Task: estimate the ωB97M-V//r2SCAN+rVV10 with a CCSD(T) cluster correction result for the etch step (*Si)2SiF2 + HCl(g) → (*Si)SiClF2 + *SiH (HCl breaking the Si-Si back bond; once the site has reacted with 1 HF) on (111) surface of silicon with one H atop every top-layer Si atom (1.15 nm² cell) (remark: not checked against measurements).
Answer: adsorption energy before reaction (negative if bound) -0.19 eV and reaction energy (from the separated reactants to the product) -0.72 eV

Q: What does HSE06-D3(BJ)//r2SCAN+rVV10 with a CCSD(T) cluster correction give for the etch step (*O)3SnF + HCl(g) → (*O)2SnClF···*OH (HCl adding across the Sn-O back bond; Sn in place of the reacting Si atom) on α-cristobalite SiO2(101) with 4.9 single silanols per nm² (1.63 nm² cell) (remark: not checked against measurements)?
A: The adsorption energy before reaction (negative if bound) is -0.48 eV and the reaction energy (from the separated reactants to the product) is -0.92 eV.